Simulation summary

Sc3Hf3MnTeSe (P-6) by HSEsol (remark: doubtful: it includes the strain energy of another functional's geometry) -> mixing enthalpy with respect to P-62m Sc3Hf3MnTe2 and P-62m Sc3Hf3MnSe2 -30.03 meV/atom